Simulation summary

With r2SCAN+rVV10, we obtain for a zero-bias (short-circuit) capacitor with Mo(110) contacts on both faces of a P42/nmc Hf0.5Zr0.5O2(100) layer (8 cation planes thick, ordered alloy, clamped to the polar phase's lattice, pseudocubic indices, fourfold axis in the plane along the polar phase's long axis, bcc Mo strained to fit the film, abrupt single-domain model, at the narrower of its two interfaces) (remark: not checked against measurements) an areal density of contacts from the film's Zr to the electrode's Mo of 15.1 per nm², a shortest length of contacts from the film's Zr to the electrode's Mo of 2.94 Å and a mean length of contacts from the film's Zr to the electrode's Mo of 3.37 Å.